Simulation summary

r2SCAN run on TaSTe (R3m, No. 160) finished: density of states within about 0.2 eV of the Fermi level = 0.678 states/eV per atom, mean Fermi velocity = 4.159 10⁵ m/s
LAK run on InGaScAl3N6 (Cm, No. 8) (remark: doubtful: it includes the strain energy of another functional's geometry) finished: formation energy = -1.19 eV per atom